| Formula | Case | Method | Remark | Result |
|---|---|---|---|---|
| bare (110) face of tungsten | dichlorobis(cyclopentadienyl)hafnium adsorbed on a full inhibitor layer of butanethiol (bound by BuSH → C4H9S* + ½ H2; 6.1 per nm²), less one molecule per cell,, 1.48 nm² surface unit cell | transition-state theory on r2SCAN+rVV10 | not checked against measurements; the reference layer relaxed to a lower form; with estimated vibrations | Arrhenius activation energy of molecular desorption (250 °C) 0.52 eV; log10 of the prefactor of molecular desorption in s⁻¹ (250 °C) 17.6; log10 of the rate constant of molecular desorption in s⁻¹ (150 °C) 11.5; log10 of the rate constant of molecular desorption in s⁻¹ (250 °C) 12.7 |
| amorphous HfO2 with 6.7 OH per nm², carrying the product of WCl5 → WCl4* + Cl* | reaction WCl4* + H2 → WHCl3* + HCl, 1.19 nm² cell, gas at 10 Pa | transition-state theory on HSE06-D3(BJ)//r2SCAN+rVV10 | not checked against measurements; one patch of a glass that a learned potential made | Arrhenius activation energy of the reaction from the adsorbed state (250 °C) 1.23 eV; log10 of the rate constant of the reaction from the adsorbed state in s⁻¹ (250 °C) -1.2; log10 of the reverse rate constant in s⁻¹ (250 °C) 9.0; Arrhenius activation energy of desorption of the gaseous product (250 °C) 0.41 eV; log10 of the rate constant of desorption of the gaseous product in s⁻¹ (250 °C) 11.0; log10 of the reaction probability per collision (250 °C) -14.5 |
| TiN(111) covered by a complete O layer continuing the N sublattice, with H on one third of the O atoms | reaction O-H* + Hf(MeCp)2Me(OMe) → O-Hf(MeCp)2Me* + MeOH (Hf(MeCp)2Me(OMe) = methoxo(methyl)bis(methylcyclopentadienyl)hafnium), 1.62 nm² supercell, gas pressure 10 Pa | transition-state theory on optB88-vdW//r2SCAN+rVV10 | r2SCAN+rVV10 missed its lab check on sticking probabilities; the saddle may be that of another motion; with estimated vibrations | log10 of the rate constant of the reaction from the adsorbed state in s⁻¹ (250 °C) -5.1 |
| alpha-cristobalite SiO2(101) with 4.9 surface NH2 sites/nm² | reaction N-H* + HfCp(NMe2)3 → N-Hf(C5H5)(NMe2)2* + HNMe2 (HfCp(NMe2)3 = (cyclopentadienyl)tris(dimethylamido)hafnium), 1.63 nm² surface unit cell | r2SCAN+rVV10 | the slab has a lower form; the surface is metastable, as it has a lower form | H-N distance at the transition state (a bond that the reaction forms) 1.36 Å; Hf-N distance at the transition state (a bond that the reaction forms) 2.47 Å; N-H distance at the transition state (a bond that the reaction breaks) 1.25 Å; Hf-N distance at the transition state (a bond that the reaction breaks) 2.27 Å; lower bound on the transition state's imaginary frequency 1077 cm-1; zero-point correction to the transition-state energy (relative to the separated reactants) -0.03 eV |
| bare Ru(0001) | reaction C7H5O* + H2 → benzaldehyde + H* at a full inhibitor layer of benzaldehyde (bound by benzaldehyde → C7H5O* + ½ H2; 2.5 per nm²), 1.57 nm² cell, gas at 10 Pa | transition-state theory on optB88-vdW//r2SCAN+rVV10 | r2SCAN+rVV10 missed its lab check on layers' densities and losses; includes a rearrangement of the surface; the loss may only thin the layer | log10 of the net rate per site in s⁻¹, ignoring competing reactions (150 °C) -14.9; log10 of the net rate per site in s⁻¹, ignoring competing reactions (250 °C) -10.3; log10 of the net rate per site in s⁻¹, ignoring competing reactions (350 °C) -7.2; log10 of the net rate per site in s⁻¹, ignoring competing reactions (450 °C) -5.0 |